formula & case & functional & remark & result \\
\hline
Ru(0001) (clean surface) & reaction HfCl4 → HfCl3* + Cl* at a full inhibitor layer of trichloro(propyl)silane (bound by Si(nPr)Cl3 → SiC3H7Cl* + 2 Cl*; 1.3 per nm²), 1.57 nm² cell, gas at 10 Pa & transition-state theory on r²SCAN+rVV10 & not checked against measurements; a higher saddle may lie on the way; the inhibitors move aside, over an unknown barrier; with estimated vibrations & Arrhenius parameter E_a for the rate constant from the adsorbed state at 250 °C 0.35 eV; log10 of the first-order pre-exponential factor for reaction of the adsorbed species in s⁻¹ at 250 °C 13.1; log10 of the rate constant from the adsorbed state in s⁻¹ at 250 °C 9.8; common logarithm of the rate coefficient for the reverse process (per second) at 250 °C 5.5; log10 of the gross forward rate per site in s⁻¹ at 250 °C, not corrected for the reverse reaction 4.1 \\
a-Si3N4 with 4.3 NH2/nm² and 4.3 NH/nm² & reaction N-H* + HfCp(NMe2)3 → N-Hf(C5H5)(NMe2)2* + HNMe2 (HfCp(NMe2)3 = (cyclopentadienyl)tris(dimethylamido)hafnium) at a full inhibitor layer of trichloro(propyl)silane (bound by Si(nPr)Cl3 + H* → SiC3H7Cl2* + HCl; 2.6 per nm²), 1.16 nm² cell, gas at 10 Pa & transition-state theory on HSE06-D3(BJ)//r²SCAN+rVV10 & not checked against measurements; from a constrained structure, not a true saddle; its edge-sharing tetrahedra may be unusually reactive; one patch of a glass that a learned potential made; the slab has a lower form; with estimated vibrations & Arrhenius parameter E_a for the rate constant from the adsorbed state at 250 °C 3.44 eV; log10 of the rate constant from the adsorbed state in s⁻¹ at 250 °C -22.2; log10 of the reaction probability at 250 °C -34.4 \\
Cu(100) (clean surface) & reaction aniline → NHPh* + H* (by N-H scission), 1.01 nm² cell, gas at 10 Pa & transition-state theory on rev-vdW-DF2//r²SCAN+rVV10 & this method missed its lab check on sticking probabilities & Arrhenius parameter E_a for the rate constant from the adsorbed state at 250 °C 0.98 eV; log10 of the rate constant from the adsorbed state in s⁻¹ at 250 °C 3.4; common logarithm of the rate coefficient for the reverse process (per second) at 250 °C 4.9; log10 of the reaction probability at 250 °C -5.8 \\
amorphous TiO2 with 4.1 OH/nm² & reaction O-H* + MoOF4 → O-MoOF3* + HF, 1.46 nm² cell, gas at 10 Pa & transition-state theory on ωB97M-V//r²SCAN+rVV10 & r2SCAN+rVV10 missed its lab check on sticking probabilities; one patch of a glass that a learned potential made & Arrhenius parameter E_a for the rate constant from the adsorbed state at 250 °C 0.65 eV; log10 of the rate constant from the adsorbed state in s⁻¹ at 250 °C 6.4; common logarithm of the rate coefficient for the reverse process (per second) at 250 °C 10.9; log10 of the reaction probability at 250 °C 0.0 \\
amorphous Al2O3 with 7.2 OH/nm² & reaction [C2H5O]* + Mo(cht)(CO)3 → [C2H5O]Mo(cht)(CO)2* + CO (Mo(cht)(CO)3 = tricarbonyl(cycloheptatriene)molybdenum) at a full inhibitor layer of ethanol (bound by EtOH + OH* → C2H5O* + H2O; 5.4 per nm²), less one molecule per cell,, 1.11 nm² cell, gas at 10 Pa & transition-state theory on optB88-vdW//r²SCAN+rVV10 & not checked against measurements; a spectator ligand has slipped on or left its metal; from a constrained structure, not a true saddle; one patch of a glass that a learned potential made; the slab has a lower form; with estimated vibrations & Arrhenius parameter E_a for the rate constant from the adsorbed state at 250 °C 1.46 eV; log10 of the rate constant from the adsorbed state in s⁻¹ at 250 °C -1.0; common logarithm of the rate coefficient for the reverse process (per second) at 250 °C 10.5; log10 of the reaction probability at 250 °C -9.4 \\
hydroxylated m-ZrO2(-111) with 4.5 bridging OH/nm² & reaction O-H* + Ru(tmm)(CO)3 → O-Ru(CO)3(tmm·H)* (Ru(tmm)(CO)3 = tricarbonyl(trimethylenemethane)ruthenium), 1.33 nm² cell, gas at 10 Pa & transition-state theory on ωB97M-V//r²SCAN+rVV10 & r2SCAN+rVV10 missed its lab check on sticking probabilities; a lower path may exist; with estimated vibrations & Arrhenius parameter E_a for the rate constant from the adsorbed state at 250 °C 1.22 eV; log10 of the rate constant from the adsorbed state in s⁻¹ at 250 °C 1.3; common logarithm of the rate coefficient for the reverse process (per second) at 250 °C 3.9; log10 of the gross forward rate per site in s⁻¹ at 250 °C, not corrected for the reverse reaction -5.1 \\
clean TiN(100) surface & reaction [C2H6N]* + Ru(EtCp)(dmpd) → dmpd* + [C2H6N]Ru(EtCp) (Ru(EtCp)(dmpd) = (2,4-dimethylpentadienyl)(ethylcyclopentadienyl)ruthenium) at a full inhibitor layer of bis(dimethylamino)dimethylsilane (bound by SiMe2(NMe2)2 → SiC4H12N* + C2H6N*; 1.1 per nm²), 1.78 nm² cell, gas at 10 Pa & transition-state theory on optB88-vdW//r²SCAN+rVV10 & not checked against measurements; a higher saddle may lie on the way; a structure isn't fully relaxed; an upper limit; from a constrained structure, not a true saddle; its electronic state is in doubt; the true top may be higher; with estimated vibrations & Arrhenius parameter E_a for the rate constant from the adsorbed state at 250 °C 3.77 eV; log10 of the rate constant from the adsorbed state in s⁻¹ at 250 °C -22.8 \\
amorphous HfO2 with 6.7 OH/nm² & reaction O-H* + MoO2Cl2 → O-MoO2Cl* + HCl at a full inhibitor layer of acetylacetone (enol) (bound by Hacac + OH* → C5H7O2* + H2O; 3.3 per nm²), 1.19 nm² cell, gas at 10 Pa & transition-state theory on optB88-vdW//r²SCAN+rVV10 & not checked against measurements; from a constrained structure, not a true saddle; one patch of a glass that a learned potential made; with estimated vibrations & Arrhenius parameter E_a for the rate constant from the adsorbed state at 400 °C 0.91 eV; log10 of the rate constant from the adsorbed state in s⁻¹ at 400 °C 4.9; common logarithm of the rate coefficient for the reverse process (per second) at 400 °C 9.1; log10 of the reaction probability at 400 °C -6.8 \\